Ga2AlAs3 (I-4m2) / r2SCAN / a 4.014 Å / unit-cell edge length c 16.98 Å / ρ 4.750 g/cm3 / average distance from each atom to its closest neighbor 2.454 Å / shortest Ga–X distance (X in the first shell) 2.454 Å / maximum distance from Ga to its first-shell neighbors 2.459 Å
Ta3W6Ti2Nb (Immm, #71) / r2SCAN / volume 16.5 Å³ per atom